Formula	Space group	System	Method	Remark	Result	expt.
CdSnGeAsP	P1, triclinic	-	HSEsol	-	calculated least direct gap 0.64 eV; density 5.38 g/cm³	-
La2Rh	Pnma, orthorhombic	(112) surface	DFT (r2SCAN)	-	work function 2.92 eV	-
Li3AlMo2O6(AsO4)2	P-1, triclinic	-	DFT (r2SCAN)	-	bulk modulus 86 GPa	-
Ca2V2O7	P-1, triclinic	-	r²SCAN+rVV10	-	energy of formation -3.05 eV per atom	formation enthalpy = -3088.6 kJ/mol (298 K)
Ag2MgGeO4	Pc, monoclinic	-	DFT (r2SCAN)	-	bulk modulus 97 GPa	-
TaNbW	Fmm2, orthorhombic	-	the bands' velocities (r²SCAN, with PBEsol's spin-orbit correction)	-	plasma energy in r2SCAN, with any correction for spin-orbit coupling 7.36 eV	-
K2MoO4	C2/m, monoclinic	(100) surface	DFT (r2SCAN)	-	surface energy 0.27 J/m²	-
Mn6Si2B	P-62m, hexagonal	-	DFT (r2SCAN)	-	net moment 1.44 μB per atom	-
Lu3Th	P63/mmc	-	r²SCAN, for the best-conducting or the mean polarisation	above a zero of ε1 at 8.13 eV that is too damped to count	energy of the lowest plasmon for the best-conducting or the mean polarisation 13.26 eV	-
InSbSe	P-3m1, trigonal	-	r²SCAN+rVV10	-	energy of formation -0.41 eV per atom	-
ScAsTe	P4/nmm, tetragonal	temperature: 300	Boltzmann equation in the hybrid HSE06	-	mean width of the phonons, as a share of their frequency, in HSE06 at 300 K 2.2 %; share of the lattice thermal conductivity that is tunnelling between modes at 300 K by the Boltzmann equation in HSE06 4.53 %	-
LaCo2Ge2	I4/mmm	-	DFT (r2SCAN)	-	largest atomic moment 1.16 μB; magnetisation 0.00 T; size of the spin polarisation at Fermi level 0.00 %; lead of parallel spins over the best other order -26 meV per magnetic atom	-